Within DFT-LDA, a Si(Ge) center (next to 6 Os and 3 Sc) in OsScGe (space group P-62m, No. 189) (1 of 9 replaced) is found to have a density of electronic states g(E) within roughly 0.4 eV on either side of the Fermi level of 0.293 states/eV per atom.
A neutral O interstitial in Ir8Pt (space group I4/mmm) (27-atom cell) was studied in r2SCAN meta-GGA, where its density of electronic states g(E) within roughly 0.4 eV on either side of the Fermi level equals 0.942 states/eV per atom.
ZnPd7As2Te2 (space group C2/m, No. 12) was studied in r2SCAN meta-GGA, where its density of electronic states g(E) within roughly 0.4 eV on either side of the Fermi level equals 0.419 states/eV per atom.
A neutral Nb vacancy (site 3 of 3) in Nb3WV2C6 (space group Pm) (24-atom cell) was studied in HISS, where its density of electronic states g(E) within roughly 0.4 eV on either side of the Fermi level equals 0.251 states/eV per atom.
Within OFR2, Sc2Mo2B3 (space group P-1) is found to have a density of electronic states g(E) within roughly 0.4 eV on either side of the Fermi level of 0.484 states/eV per atom.
Within HSE06+D3(BJ), a neutral Ta-on-Mo antisite in VMo2TaS8 (space group P-6m2) (36-atom cell) is found to have a density of electronic states g(E) within roughly 0.4 eV on either side of the Fermi level of 0.246 states/eV per atom, a spin polarization P close to the Fermi level of 5.71 %, a net spin magnetic moment per cell of 3.032 μB and a largest atomic spin magnetic moment of 1.166 μB.
GaZn3Y2La2 (space group R3m, No. 160) was studied in DFT (PBEsol), where its density of electronic states g(E) within roughly 0.4 eV on either side of the Fermi level equals 0.907 states/eV per atom, its modulus of rigidity (Hill average) equals 28.79 GPa, its Young's modulus (Voigt–Reuss–Hill average) equals 74.37 GPa, its highest Γ-point phonon frequency of the simulation cell equals 144.1 cm^-1, its alloy formation enthalpy from the R-3m parent compounds La4Zn3Ga and Y4Zn3Ga equals 21.34 meV atom⁻¹ and its Poisson's ratio (Voigt–Reuss–Hill average) equals 0.291.
Within r2SCAN meta-GGA, AlPt4Sc2Ge (space group Amm2, No. 38) is found to have a density of electronic states g(E) within roughly 0.4 eV on either side of the Fermi level of 0.289 states/eV per atom.
In7Pt3 (space group Im-3m, No. 229) was studied in HSE06 hybrid DFT, where its density of electronic states g(E) within roughly 0.4 eV on either side of the Fermi level equals 0.211 states/eV per atom.
Within DFT (PBEsol), a neutral Mg(Au) center (3-fold site) in AuMgP (space group P3m1, No. 156) (periodic cell with 24 atoms) is found to have a density of electronic states g(E) within roughly 0.4 eV on either side of the Fermi level of 0.196 states/eV per atom.
Within DFT-LDA, a neutral Ti vacancy in TiTe2 (space group R-3m) (36-atom cell) is found to have a density of electronic states g(E) within roughly 0.4 eV on either side of the Fermi level of 0.530 states/eV per atom.
A neutral v(F) center in RuK2F6 (space group P-3m1, No. 164) (periodic cell with 27 atoms) was studied in r2SCAN meta-GGA (remark: doubtful: the cells may be in different spin or electronic states, so their differences needn't come from the stated change), where its density of electronic states g(E) within roughly 0.4 eV on either side of the Fermi level equals 0.235 states/eV per atom.
Within r2SCAN meta-GGA, a Zr(Ti) center (site 4 of 4) in NbTi4Hf2N7 (space group I4mm, No. 107) (with 25% zirconium) is found to have a density of electronic states g(E) within roughly 0.4 eV on either side of the Fermi level of 0.401 states/eV per atom.
Cu2Ir4Zr3Hf3 (space group C2/m, No. 12) was studied in r2SCAN meta-GGA, where its density of electronic states g(E) within roughly 0.4 eV on either side of the Fermi level equals 0.581 states/eV per atom.
Within DFT (PBEsol), a neutral v(Pt) center (site 1 of 7) in Pt13Fe3 (space group Amm2, No. 38) (periodic cell with 32 atoms) is found to have a density of electronic states g(E) within roughly 0.4 eV on either side of the Fermi level of 1.072 states/eV per atom, a spin polarization P close to the Fermi level of -11.21 %, a net spin magnetic moment per cell of 26.14 μB and a largest atomic spin magnetic moment of 3.209 μB.
Within HISS+SOC, tetragonal Ni2BaP4 (remark: doubtful) is found to have a density of electronic states g(E) within roughly 0.4 eV on either side of the Fermi level of 0.237 states/eV per atom.